Q: What does optB88-vdW give for the V-Nb-Mo-Ru compound VNbMoRu₃ [P4mm]?
A: The average DOS within approximately ±0.2 eV of the Fermi level is 1.004 states/eV per atom.